{"compound": "(100) Hf2NiZnN surface", "space_group": "P4/nmm", "system": "11.9 Å thick", "method": "r²SCAN", "E_vac − EF [eV]": 3.84}